DFT results

[r2SCAN+D4] (101)-oriented Ho3AlC3 surface (Pmma) (remark: perhaps lowered by a distortion): surface energy γ = 1.41 J/m2
[DFT-r2SCAN] (103)-oriented SrBe2P2 surface (I4/mmm): surface energy γ = 0.57 J/m2